Simulation summary

According to DFT-PBEsol, rhombohedral Cu1 Fe1 Se1 Te1 in R3m has a lattice constant a of 3.542 Å, a lattice constant c of 19.35 Å, a density of 7.721 g/cm³ and a mean distance to the nearest neighbour of 2.551 Å.

At the PW91 level, rhombohedral Au1 Pd1 in R-3m (biaxially strained by +1% in the (0001) plane, cell otherwise fixed) shows a density of states within about 0.2 eV of the Fermi level of 0.633 states/eV per atom and a mean Fermi velocity of 5.152 10⁵ m/s.

According to DFT-PBE, tetragonal molybdenum disilicide ((110) biaxial strain, ε = +0.75%) has a lowest optical phonon at the zone centre (negative if imaginary) of 253.3 cm⁻¹.

According to PET-OMAD-S (machine-learned potential), α-titanium (+0.75% [0001] uniaxial strain) (remark: without LO-TO splitting) has a highest zone-center phonon of 216 cm-1.

According to SevenNet-0 (machine-learned potential), monoclinic In3 Ni4 Si3 in Pm (remark: doubtful: it relaxed to a cell whose proportions differ from the given one's by over 8%) has a shear modulus (Hill average) of 16.52 GPa and a Young's modulus (Hill average) of 45.75 GPa.

At the DFT-PBE level, Ni3Ga9Si in P63/mmc shows a volume of 15.2 Å³/atom.

According to DFT-PBEsol, tetragonal barium titanate in P4mm (with the lattice vectors of PbTiO3) has a mean electronic relative permittivity of 5.967, a long-wavelength refractive index (mean over directions) of 2.443 and a birefringence (extraordinary less ordinary index) of -0.206. As measured, unstrained BaTiO3 (P4mm) has an electronic permittivity of 5.8 (square of refractive index) and a refractive index of 2.4 (average index). As measured, unstrained BaTiO3 (tetragonal, P4mm) has a size of the birefringence of 0.072 (single crystal, at 546.1 nm).

According to DFT-PBE, tetragonal Ba3 Hf1 O9 Sn2 in P4/mmm has a hole mass (harmonic mean over directions) of 1.563 m_e.